{"formula": "GeSb2Te4", "case": "nanosheet, uniaxial strain ε_yy = +0.5%, y in-plane and ⊥ shortest lattice vector", "xc": "PET-OMAD-S (machine-learned potential)", "elastic strain energy [meV per atom]": 0.088, "uniaxial membrane stress (negative in compression) [N/m]": 0.263}